{"formula": "Pd diffusion in bulk hcp Ru", "xc": "r²SCAN", "remark": "this method missed its lab check", "activation energy including any defect formation [eV]": 4.98}
{"formula": "B diffusion along the Σ19 (116)[1-10] symmetric tilt grain boundary in bcc Mo", "xc": "GGA-PBEsol", "remark": "the same calculation in r2SCAN missed its lab check", "activation energy including any defect formation (along [1-10]) [eV]": 1.39}